Calculated properties

* Li3PaBr2Cl6 [C2/m]: r²SCAN+rVV10 shifted to the HSE06 gap principal index of refraction at λ = 589 nm with vibration direction 31° from c 1.90, refractive index at 589 nm for light polarized along b 1.95, index of refraction at 589 nm along a principal axis tilted 37° from a 1.95
* intermetallic ScCuZn [P-62m]: r²SCAN atomic volume 16.1 Å³/atom
* Mg2TeS [P3m1]: r²SCAN+rVV10 shifted to the HSE06 gap long-wavelength refractive index 2.17, clamped-ion dielectric permittivity ε(∞) 4.69, refractive index at 589 nm 2.27, birefringence in the long-wavelength limit 0.040, birefringence (λ = 589 nm) 0.052, optical absorption edge at 1 μm⁻¹ (direct transitions only) 3.37 eV
* cadmium gallium iodide CdGa2I6 [R3]: r²SCAN+rVV10 principal EFG component V_zz at the Cd site -2.20 ×10²¹ V/m², η of the EFG at Cd 0.00
* BaZnOTe [P63mc]: r²SCAN+rVV10 shifted to the HSE06 gap long-wavelength refractive index 2.38, clamped-ion dielectric permittivity ε(∞) 5.67, refractive index at 589 nm 2.55, birefringence in the long-wavelength limit 0.290, birefringence (λ = 589 nm) 0.410, Abbe number (ν_d) 9.3
* intermetallic ScMg2Ru [P4mm]: r²SCAN reflectance dip wavelength 570 nm, dip reflectivity R_dip 46 %
* barium rhodium germanide BaRh3Ge2 [P6/mmm]: r²SCAN B_0 136 GPa
* barium neodymium copper oxide Ba4Nd2Cu2O9 [P-4n2]: r²SCAN+U magnitude of C_Q(Cu) 40.6 MHz, maximum copper nuclear quadrupole resonance (NQR) frequency 20.3 MHz
* sodium yttrium cadmium oxide NaYCd2O4 [I4/mmm]: r²SCAN r²SCAN bandgap excluding SOC 1.16 eV
* Co3GeSi2 [P6/mmm]: r²SCAN magnitude of C_Q(Ge) 147 MHz, maximum germanium nuclear quadrupole resonance (NQR) frequency 24.5 MHz, principal EFG component V_zz at the Si site -6.38 ×10²¹ V/m², η of the EFG at Si 0.00
* scandium niobium silicide Sc2Nb3Si4 [Pnma]: r²SCAN principal EFG component V_zz at the Sc site -1.24 ×10²¹ V/m², η of the EFG at Sc 0.59, magnitude of C_Q(Sc) 6.62 MHz, maximum scandium nuclear quadrupole resonance (NQR) frequency 1.37 MHz
* Rb2SmTbO4 [P2/m]: r²SCAN (remark: 4f levels left out) computed bandgap 3.93 eV
* InTa(PO4)2 [C2/m]: r²SCAN electron DOS effective mass 2.2 m_e, conduction band effective density of states N_c at 300 K 7.9e+19 cm^-3, splitting between the lowest and second-lowest conduction bands 0.14 eV, m_h 4.7 m_e, hole DOS effective mass 7.4 m_e, VB effective density of states at 300 K 5.1e+20 cm^-3
* Y3HfPd12 [P4/mmm]: r²SCAN average Bader charge of Y 1.73 e, average Bader charge of Hf 1.85 e, average Bader charge of Pd -0.59 e
* MgZn2Br6 [C2/c]: r²SCAN+rVV10 average Bader charge of Mg 1.71 e, average Bader charge of Zn 1.03 e, average Bader charge of Br -0.63 e
* La2Ni4Ga3Al [P-4m2]: r²SCAN plasma frequency 3.93 eV, rms band velocity at the Fermi level 3.85 ×10⁵ m/s, ρ_0λ product 13.0 ×10⁻¹⁶ Ω m², minimum unscreened plasma frequency 2.75 eV, plasma frequency along the direction where it is highest 4.40 eV, ρ_0λ along the best axis 10.4 ×10⁻¹⁶ Ω m²
* scandium hafnium nickel silicide Sc2HfNi4Si4 [Immm]: r²SCAN interband part of Im ε(ω) at a photon energy of 3 eV 14, interband part of Im ε(ω) at a photon energy of 5 eV 10
* aluminum tin sulfide AlSnS2 [P3m1]: r²SCAN+rVV10 Fermi-level DOS projected onto Al 3p orbitals (per eV per Al atom) 0.010, Fermi-level DOS projected onto Sn 5s orbitals (per eV per Sn atom) 0.080, Fermi-level DOS projected onto Sn 5p orbitals (per eV per Sn atom) 0.31, Fermi-level DOS projected onto S 3p orbitals (per eV per S atom) 0.052
* intermetallic TiPdAu6 [C2/m]: r²SCAN absolute value of the spin moment μ_S at the Ti site (SOC included) 0.34 Bohr magnetons, net spin moment μ_S from a spin-orbit calculation 0.48 μB per formula unit
* intermetallic VWIr6 [P4/mmm]: r²SCAN plasma frequency 5.53 eV, rms band velocity at the Fermi level 5.92 ×10⁵ m/s, ρ_0λ product 10.5 ×10⁻¹⁶ Ω m², minimum unscreened plasma frequency 5.45 eV, plasma frequency along the direction where it is highest 5.58 eV, ρ_0λ along the best axis 10.3 ×10⁻¹⁶ Ω m²
* intermetallic Ca2Au3In6 [P-62m]: r²SCAN (remark: metallic, and in good metals electrons carry most of the heat) Pugh's ductility index (B/G) 3.26, v_l 3.26 km s⁻¹, shear wave velocity 1.52 km s⁻¹, average speed of sound 1.71 km s⁻¹, θ_D 175 K, κ_L,min 0.41 W/m-K
* sodium thallium aluminum fluoride NaTl2Al3F12 [R-3m]: r²SCAN K 43.2 GPa
* thallium indium titanium bromide Tl2InTiBr6 [P-1]: HSE06 computed bandgap 2.27 eV
* RbCuTiSeS2 [P21/m]: r²SCAN+SOC spin-splitting energy ΔE (VB) 0.00 meV, valence-band spin-splitting constant 0.00 eV Å, spin-splitting energy ΔE (CB) 0.00 meV, conduction band spin splitting parameter α_c 0.00 eV Å
* intermetallic Y5Pt2In [I4/mcm]: r²SCAN magnetization M 0.07 μ_B/atom
* FrZnNiF6 [Imma]: r²SCAN+U electron DOS effective mass 10 m_e, conduction band effective density of states N_c at 300 K 8.1e+20 cm^-3, energy offset of the next same-spin conduction band 0.00 eV, m_h 5.4 m_e, hole DOS effective mass 6.4 m_e, VB effective density of states at 300 K 4e+20 cm^-3
* thallium cadmium tin telluride Tl2CdSnTe4 [I-42m]: r²SCAN+rVV10 band gap pressure coefficient -193 meV/GPa, computed volume deformation potential of the band gap a_V 5.08 eV, computed derivative of the smallest direct gap with respect to ln V 3.88 eV, K 26.3 GPa
* nickel palladium arsenide NiPdAs4 [P21/c]: r²SCAN n(As 4p) per atom summed over filled states 3.4, centroid of the occupied As 4p PDOS (E_F = 0) -3.45 eV
* scandium cobalt arsenide ScCoAs2 [P4/nmm]: r²SCAN n(As 4p) per atom summed over filled states 3.7, centroid of the occupied As 4p PDOS (E_F = 0) -4.10 eV
* intermetallic Sc4Ni3Pt2 [C2/m]: r²SCAN atomic volume 16.2 Å³/atom
* C5H7Cl2N5O [Pnma]: r²SCAN+rVV10 average volume of carbon atoms by Bader partitioning 6.4 Å³, average volume of hydrogen atoms by Bader partitioning 2.9 Å³, average volume of oxygen atoms by Bader partitioning 18.2 Å³, average volume of nitrogen atoms by Bader partitioning 14.5 Å³, average volume of chlorine atoms by Bader partitioning 33.5 Å³
* sodium technetium chloride Na3TcCl8 [C222]: r²SCAN+rVV10 Tc magnetic moment 1.88 Bohr magnetons